1. Na2MgSn in P63/mmc, temperature: 600, bands: hse06, carriers: holes, doping: 19: AMSET without the carriers' screening of phonons (r2SCAN's bands fitted to HSE06's, with spin-orbit coupling) mobility of holes at 600 K by AMSET 76 cm²/(V s), mobility of holes at 600 K by AMSET along the second-best axis 114 cm²/(V s), share of polar phonons in the pure crystal's scattering of holes at 600 K 91 %, rate at which polar phonons scatter holes in the pure crystal at 600 K 56.3 per ps, mobility with 10¹⁹ holes per cm³ at 600 K by AMSET 66 cm²/(V s), conductivity with 10¹⁹ holes per cm³ at 600 K by AMSET 243 S/cm
2. rhombohedral LiTl2ZnScTe4 in R3m, temperature: 600, bands: hse06, carriers: holes, doping: 19: AMSET without the carriers' screening of phonons (r2SCAN's bands fitted to HSE06's, with spin-orbit coupling) mobility of holes at 600 K by AMSET 42 cm²/(V s), mobility of holes at 600 K by AMSET along the second-best axis 31 cm²/(V s), share of polar phonons in the pure crystal's scattering of holes at 600 K 97 %, rate at which polar phonons scatter holes in the pure crystal at 600 K 165.5 per ps, mobility with 10¹⁹ holes per cm³ at 600 K by AMSET 39 cm²/(V s), conductivity with 10¹⁹ holes per cm³ at 600 K by AMSET 62 S/cm
3. orthorhombic CsCuO in Pnma, temperature: 600, bands: hse06, carriers: holes, doping: 19: AMSET without the carriers' screening of phonons (r2SCAN's bands fitted to HSE06's, with spin-orbit coupling) mobility of holes at 600 K by AMSET 2 cm²/(V s), mobility of holes at 600 K by AMSET along the second-best axis 0.0 cm²/(V s), share of polar phonons in the pure crystal's scattering of holes at 600 K 96 %, rate at which polar phonons scatter holes in the pure crystal at 600 K 969.9 per ps, mobility with 10¹⁹ holes per cm³ at 600 K by AMSET 2 cm²/(V s), conductivity with 10¹⁹ holes per cm³ at 600 K by AMSET 3 S/cm
4. rhombohedral Bi2TeS2 in R3m: AMSET without the carriers' screening of phonons (r2SCAN's bands fitted to HSE06's, with spin-orbit coupling) mobility of holes at 600 K by AMSET 11 cm²/(V s), peak power factor with holes at 600 K by AMSET 11.0 μW/(cm K²), Seebeck coefficient with 10¹⁹ holes per cm³ at 600 K by AMSET 351 μV/K, peak figure of merit with holes at 600 K for an assumed lattice 0.38, mobility of holes at 600 K by AMSET along the second-best axis 14 cm²/(V s), rate at which polar phonons scatter holes in the pure crystal at 600 K 194.3 per ps
5. rhombohedral MgCdSe4 in R-3, temperature: 600, bands: hse06, carriers: holes, doping: 19: AMSET without the carriers' screening of phonons (r2SCAN's bands fitted to HSE06's, with spin-orbit coupling) mobility of holes at 600 K by AMSET 13 cm²/(V s), mobility of holes at 600 K by AMSET along the second-best axis 13 cm²/(V s), share of polar phonons in the pure crystal's scattering of holes at 600 K 97 %, rate at which polar phonons scatter holes in the pure crystal at 600 K 212.4 per ps, mobility with 10¹⁹ holes per cm³ at 600 K by AMSET 11 cm²/(V s), conductivity with 10¹⁹ holes per cm³ at 600 K by AMSET 18 S/cm
6. orthorhombic Ga2Te5 in Pnnm: AMSET without the carriers' screening of phonons (r2SCAN's bands fitted to HSE06's, with spin-orbit coupling) mobility of holes at 600 K by AMSET 7 cm²/(V s), peak power factor with holes at 600 K by AMSET 8.9 μW/(cm K²), Seebeck coefficient with 10¹⁹ holes per cm³ at 600 K by AMSET 446 μV/K, peak figure of merit with holes at 600 K for an assumed lattice 0.40, mobility of holes at 600 K by AMSET along the second-best axis 7 cm²/(V s), rate at which polar phonons scatter holes in the pure crystal at 600 K 221.7 per ps
7. tetragonal Ba2AuP in I4_1/amd: AMSET without the carriers' screening of phonons (r2SCAN's bands fitted to HSE06's, with spin-orbit coupling) mobility of holes at 600 K by AMSET 8 cm²/(V s), peak power factor with holes at 600 K by AMSET 10.4 μW/(cm K²), Seebeck coefficient with 10¹⁹ holes per cm³ at 600 K by AMSET 462 μV/K, peak figure of merit with holes at 600 K for an assumed lattice 0.49, mobility of holes at 600 K by AMSET along the second-best axis 11 cm²/(V s), rate at which polar phonons scatter holes in the pure crystal at 600 K 223.8 per ps
8. tetragonal Ag2InGaTe4 in I-4, temperature: 600, bands: hse06, carriers: holes, doping: 19: AMSET without the carriers' screening of phonons (r2SCAN's bands fitted to HSE06's, with spin-orbit coupling) mobility of holes at 600 K by AMSET 45 cm²/(V s), mobility of holes at 600 K by AMSET along the second-best axis 43 cm²/(V s), share of polar phonons in the pure crystal's scattering of holes at 600 K 90 %, rate at which polar phonons scatter holes in the pure crystal at 600 K 66.0 per ps, mobility with 10¹⁹ holes per cm³ at 600 K by AMSET 36 cm²/(V s), conductivity with 10¹⁹ holes per cm³ at 600 K by AMSET 58 S/cm
9. hexagonal CeOBr2 in P6_3/mmc: AMSET without the carriers' screening of phonons (r2SCAN's bands fitted to HSE06's, with spin-orbit coupling) mobility of holes at 600 K by AMSET 4 cm²/(V s), peak power factor with holes at 600 K by AMSET 4.0 μW/(cm K²), Seebeck coefficient with 10¹⁹ holes per cm³ at 600 K by AMSET 432 μV/K, peak figure of merit with holes at 600 K for an assumed lattice 0.21, mobility of holes at 600 K by AMSET along the second-best axis 4 cm²/(V s), rate at which polar phonons scatter holes in the pure crystal at 600 K 291.5 per ps
10. triclinic Ag3Cu3P2S8 in P1: AMSET without the carriers' screening of phonons (r2SCAN's bands fitted to HSE06's, with spin-orbit coupling) mobility of holes at 600 K by AMSET 14 cm²/(V s), peak power factor with holes at 600 K by AMSET 6.5 μW/(cm K²), Seebeck coefficient with 10¹⁹ holes per cm³ at 600 K by AMSET 381 μV/K, peak figure of merit with holes at 600 K for an assumed lattice 0.29, mobility of holes at 600 K by AMSET along the second-best axis 15 cm²/(V s), rate at which polar phonons scatter holes in the pure crystal at 600 K 110.2 per ps
11. monoclinic Ag2ZnIn2S5 in Cm: AMSET without the carriers' screening of phonons (r2SCAN's bands fitted to HSE06's, with spin-orbit coupling) mobility of holes at 600 K by AMSET 9 cm²/(V s), peak power factor with holes at 600 K by AMSET 4.1 μW/(cm K²), Seebeck coefficient with 10¹⁹ holes per cm³ at 600 K by AMSET 390 μV/K, peak figure of merit with holes at 600 K for an assumed lattice 0.22, mobility of holes at 600 K by AMSET along the second-best axis 4 cm²/(V s), rate at which polar phonons scatter holes in the pure crystal at 600 K 198.8 per ps
12. trigonal BiSbTe4 in P3m1, temperature: 600, bands: hse06, carriers: holes, doping: 19: AMSET without the carriers' screening of phonons (r2SCAN's bands fitted to HSE06's, with spin-orbit coupling) mobility of holes at 600 K by AMSET 5 cm²/(V s), mobility of holes at 600 K by AMSET along the second-best axis 6 cm²/(V s), share of polar phonons in the pure crystal's scattering of holes at 600 K 80 %, rate at which polar phonons scatter holes in the pure crystal at 600 K 143.0 per ps, mobility with 10¹⁹ holes per cm³ at 600 K by AMSET 4 cm²/(V s), conductivity with 10¹⁹ holes per cm³ at 600 K by AMSET 33 S/cm
13. rhombohedral Tl2CuZnScTe4 in R3m, temperature: 600, bands: hse06, carriers: holes, doping: 19: AMSET without the carriers' screening of phonons (r2SCAN's bands fitted to HSE06's, with spin-orbit coupling) mobility of holes at 600 K by AMSET 23 cm²/(V s), mobility of holes at 600 K by AMSET along the second-best axis 29 cm²/(V s), share of polar phonons in the pure crystal's scattering of holes at 600 K 96 %, rate at which polar phonons scatter holes in the pure crystal at 600 K 175.5 per ps, mobility with 10¹⁹ holes per cm³ at 600 K by AMSET 21 cm²/(V s), conductivity with 10¹⁹ holes per cm³ at 600 K by AMSET 34 S/cm
14. Ba3CaCe3ThAs8 in R-3m, temperature: 600, bands: hse06, carriers: holes, doping: 19: AMSET without the carriers' screening of phonons (r2SCAN's bands fitted to HSE06's, with spin-orbit coupling) mobility of holes at 600 K by AMSET 8 cm²/(V s), mobility of holes at 600 K by AMSET along the second-best axis 8 cm²/(V s), share of polar phonons in the pure crystal's scattering of holes at 600 K 96 %, rate at which polar phonons scatter holes in the pure crystal at 600 K 175.2 per ps, mobility with 10¹⁹ holes per cm³ at 600 K by AMSET 7 cm²/(V s), conductivity with 10¹⁹ holes per cm³ at 600 K by AMSET 12 S/cm
15. cubic LiTiPdIn in F-43m, temperature: 600, bands: hse06, carriers: holes, doping: 19: AMSET without the carriers' screening of phonons (r2SCAN's bands fitted to HSE06's, with spin-orbit coupling) mobility of holes at 600 K by AMSET 29 cm²/(V s), mobility of holes at 600 K by AMSET along the second-best axis 29 cm²/(V s), share of polar phonons in the pure crystal's scattering of holes at 600 K 90 %, rate at which polar phonons scatter holes in the pure crystal at 600 K 49.6 per ps, mobility with 10¹⁹ holes per cm³ at 600 K by AMSET 26 cm²/(V s), conductivity with 10¹⁹ holes per cm³ at 600 K by AMSET 42 S/cm
16. hexagonal CsPbAs in P6_3mc: AMSET without the carriers' screening of phonons (r2SCAN's bands fitted to HSE06's, with spin-orbit coupling) mobility of holes at 600 K by AMSET 63 cm²/(V s), Seebeck coefficient with 10¹⁹ holes per cm³ at 600 K by AMSET 282 μV/K, mobility of holes at 600 K by AMSET along the second-best axis 61 cm²/(V s), rate at which polar phonons scatter holes in the pure crystal at 600 K 71.5 per ps, share of polar phonons in the pure crystal's scattering of holes at 600 K 92 %, conductivity with 10¹⁹ holes per cm³ at 600 K by AMSET 78 S/cm
17. cubic Hf3N4 in I-43d: AMSET without the carriers' screening of phonons (r2SCAN's bands fitted to HSE06's, with spin-orbit coupling) mobility of holes at 600 K by AMSET 34 cm²/(V s), peak power factor with holes at 600 K by AMSET 12.7 μW/(cm K²), Seebeck coefficient with 10¹⁹ holes per cm³ at 600 K by AMSET 352 μV/K, peak figure of merit with holes at 600 K for an assumed lattice 0.54, mobility of holes at 600 K by AMSET along the second-best axis 34 cm²/(V s), rate at which polar phonons scatter holes in the pure crystal at 600 K 62.1 per ps
18. chalcopyrite CuGaTe2: AMSET without the carriers' screening of phonons (r2SCAN's bands fitted to HSE06's, with spin-orbit coupling) mobility of holes at 600 K by AMSET 118 cm²/(V s), peak power factor with holes at 600 K by AMSET 29.9 μW/(cm K²), Seebeck coefficient with 10¹⁹ holes per cm³ at 600 K by AMSET 344 μV/K, peak figure of merit with holes at 600 K for an assumed lattice 0.97, mobility of holes at 600 K by AMSET along the second-best axis 116 cm²/(V s), rate at which polar phonons scatter holes in the pure crystal at 600 K 30.6 per ps
19. orthorhombic Sn5TeS4 in Cmc2_1, temperature: 600, bands: hse06, carriers: holes, doping: 19: AMSET without the carriers' screening of phonons (r2SCAN's bands fitted to HSE06's, with spin-orbit coupling) mobility of holes at 600 K by AMSET 40 cm²/(V s), mobility of holes at 600 K by AMSET along the second-best axis 32 cm²/(V s), share of polar phonons in the pure crystal's scattering of holes at 600 K 87 %, rate at which polar phonons scatter holes in the pure crystal at 600 K 105.5 per ps, mobility with 10¹⁹ holes per cm³ at 600 K by AMSET 35 cm²/(V s), conductivity with 10¹⁹ holes per cm³ at 600 K by AMSET 57 S/cm
20. Tl2CaTe2 in R-3m, temperature: 600, bands: hse06, carriers: holes, doping: 19: AMSET without the carriers' screening of phonons (r2SCAN's bands fitted to HSE06's, with spin-orbit coupling) mobility of holes at 600 K by AMSET 41 cm²/(V s), mobility of holes at 600 K by AMSET along the second-best axis 44 cm²/(V s), share of polar phonons in the pure crystal's scattering of holes at 600 K 99 %, rate at which polar phonons scatter holes in the pure crystal at 600 K 153.4 per ps, mobility with 10¹⁹ holes per cm³ at 600 K by AMSET 38 cm²/(V s), conductivity with 10¹⁹ holes per cm³ at 600 K by AMSET 61 S/cm
21. orthorhombic CaPbSnTe3 in Imm2, temperature: 600, bands: hse06, carriers: holes, doping: 19: AMSET without the carriers' screening of phonons (r2SCAN's bands fitted to HSE06's, with spin-orbit coupling) mobility of holes at 600 K by AMSET 56 cm²/(V s), mobility of holes at 600 K by AMSET along the second-best axis 49 cm²/(V s), share of polar phonons in the pure crystal's scattering of holes at 600 K 96 %, rate at which polar phonons scatter holes in the pure crystal at 600 K 137.6 per ps, mobility with 10¹⁹ holes per cm³ at 600 K by AMSET 52 cm²/(V s), conductivity with 10¹⁹ holes per cm³ at 600 K by AMSET 84 S/cm
22. BaAgP in P63/mmc, temperature: 600, bands: hse06, carriers: holes, doping: 19: AMSET without the carriers' screening of phonons (r2SCAN's bands fitted to HSE06's, with spin-orbit coupling) mobility of holes at 600 K by AMSET 71 cm²/(V s), mobility of holes at 600 K by AMSET along the second-best axis 100 cm²/(V s), share of polar phonons in the pure crystal's scattering of holes at 600 K 98 %, rate at which polar phonons scatter holes in the pure crystal at 600 K 99.3 per ps, mobility with 10¹⁹ holes per cm³ at 600 K by AMSET 64 cm²/(V s), conductivity with 10¹⁹ holes per cm³ at 600 K by AMSET 103 S/cm
23. monoclinic Hg2As3P in P2_1, temperature: 600, bands: hse06, carriers: holes, doping: 19: AMSET without the carriers' screening of phonons (r2SCAN's bands fitted to HSE06's, with spin-orbit coupling) mobility of holes at 600 K by AMSET 30 cm²/(V s), mobility of holes at 600 K by AMSET along the second-best axis 25 cm²/(V s), share of polar phonons in the pure crystal's scattering of holes at 600 K 89 %, rate at which polar phonons scatter holes in the pure crystal at 600 K 90.8 per ps, mobility with 10¹⁹ holes per cm³ at 600 K by AMSET 27 cm²/(V s), conductivity with 10¹⁹ holes per cm³ at 600 K by AMSET 43 S/cm
24. AgBi5S8 in C2/m, temperature: 600, bands: hse06, carriers: holes, doping: 19: AMSET without the carriers' screening of phonons (r2SCAN's bands fitted to HSE06's, with spin-orbit coupling) mobility of holes at 600 K by AMSET 9 cm²/(V s), mobility of holes at 600 K by AMSET along the second-best axis 9 cm²/(V s), share of polar phonons in the pure crystal's scattering of holes at 600 K 94 %, rate at which polar phonons scatter holes in the pure crystal at 600 K 263.3 per ps, mobility with 10¹⁹ holes per cm³ at 600 K by AMSET 9 cm²/(V s), conductivity with 10¹⁹ holes per cm³ at 600 K by AMSET 15 S/cm
25. orthorhombic HgZnTe2 in Pna2_1: AMSET without the carriers' screening of phonons (r2SCAN's bands fitted to HSE06's, with spin-orbit coupling) mobility of holes at 600 K by AMSET 20 cm²/(V s), peak power factor with holes at 600 K by AMSET 9.7 μW/(cm K²), Seebeck coefficient with 10¹⁹ holes per cm³ at 600 K by AMSET 362 μV/K, peak figure of merit with holes at 600 K for an assumed lattice 0.41, mobility of holes at 600 K by AMSET along the second-best axis 21 cm²/(V s), rate at which polar phonons scatter holes in the pure crystal at 600 K 138.7 per ps
26. orthorhombic MgTe2 in Pbca, temperature: 600, bands: hse06, carriers: holes, doping: 19: AMSET without the carriers' screening of phonons (r2SCAN's bands fitted to HSE06's, with spin-orbit coupling) mobility of holes at 600 K by AMSET 17 cm²/(V s), mobility of holes at 600 K by AMSET along the second-best axis 17 cm²/(V s), share of polar phonons in the pure crystal's scattering of holes at 600 K 94 %, rate at which polar phonons scatter holes in the pure crystal at 600 K 127.8 per ps, mobility with 10¹⁹ holes per cm³ at 600 K by AMSET 14 cm²/(V s), conductivity with 10¹⁹ holes per cm³ at 600 K by AMSET 22 S/cm
27. NaCuIn2Te4 in I-4, temperature: 600, bands: hse06, carriers: holes, doping: 19: AMSET without the carriers' screening of phonons (r2SCAN's bands fitted to HSE06's, with spin-orbit coupling) mobility of holes at 600 K by AMSET 24 cm²/(V s), mobility of holes at 600 K by AMSET along the second-best axis 23 cm²/(V s), share of polar phonons in the pure crystal's scattering of holes at 600 K 95 %, rate at which polar phonons scatter holes in the pure crystal at 600 K 93.6 per ps, mobility with 10¹⁹ holes per cm³ at 600 K by AMSET 20 cm²/(V s), conductivity with 10¹⁹ holes per cm³ at 600 K by AMSET 33 S/cm
28. tetragonal Cu2S, temperature: 600, carriers: holes, doping: 19: AMSET, without screening, in r2SCAN with spin-orbit coupling mobility of holes at 600 K by AMSET 8 cm²/(V s), Seebeck coefficient with 10¹⁹ holes per cm³ at 600 K by AMSET 573 μV/K, peak power factor with holes at 600 K by AMSET 29.4 μW/(cm K²)
29. orthorhombic InS in Pbca, temperature: 600, bands: hse06, carriers: holes, doping: 19: AMSET without the carriers' screening of phonons (r2SCAN's bands fitted to HSE06's, with spin-orbit coupling) mobility of holes at 600 K by AMSET 5 cm²/(V s), mobility of holes at 600 K by AMSET along the second-best axis 5 cm²/(V s), share of polar phonons in the pure crystal's scattering of holes at 600 K 97 %, rate at which polar phonons scatter holes in the pure crystal at 600 K 274.6 per ps, mobility with 10¹⁹ holes per cm³ at 600 K by AMSET 5 cm²/(V s), conductivity with 10¹⁹ holes per cm³ at 600 K by AMSET 7 S/cm
30. hexagonal HfBr2 in P6_3/mmc, temperature: 600, bands: hse06, carriers: holes, doping: 19: AMSET without the carriers' screening of phonons (r2SCAN's bands fitted to HSE06's, with spin-orbit coupling) mobility of holes at 600 K by AMSET 185 cm²/(V s), mobility of holes at 600 K by AMSET along the second-best axis 261 cm²/(V s), share of polar phonons in the pure crystal's scattering of holes at 600 K 92 %, rate at which polar phonons scatter holes in the pure crystal at 600 K 16.1 per ps, mobility with 10¹⁹ holes per cm³ at 600 K by AMSET 83 cm²/(V s), conductivity with 10¹⁹ holes per cm³ at 600 K by AMSET 133 S/cm
31. orthorhombic BiNb3SbTe5 in Fmm2, temperature: 600, bands: hse06, carriers: holes, doping: 19: AMSET without the carriers' screening of phonons (r2SCAN's bands fitted to HSE06's, with spin-orbit coupling) mobility of holes at 600 K by AMSET 67 cm²/(V s), mobility of holes at 600 K by AMSET along the second-best axis 63 cm²/(V s), share of polar phonons in the pure crystal's scattering of holes at 600 K 89 %, rate at which polar phonons scatter holes in the pure crystal at 600 K 20.3 per ps, mobility with 10¹⁹ holes per cm³ at 600 K by AMSET 53 cm²/(V s), conductivity with 10¹⁹ holes per cm³ at 600 K by AMSET 85 S/cm
32. tetragonal Cu4MgNb2Te8 in I-4m2, temperature: 600, bands: hse06, carriers: holes, doping: 19: AMSET without the carriers' screening of phonons (r2SCAN's bands fitted to HSE06's, with spin-orbit coupling) mobility of holes at 600 K by AMSET 32 cm²/(V s), mobility of holes at 600 K by AMSET along the second-best axis 45 cm²/(V s), share of polar phonons in the pure crystal's scattering of holes at 600 K 91 %, rate at which polar phonons scatter holes in the pure crystal at 600 K 59.6 per ps, mobility with 10¹⁹ holes per cm³ at 600 K by AMSET 21 cm²/(V s), conductivity with 10¹⁹ holes per cm³ at 600 K by AMSET 33 S/cm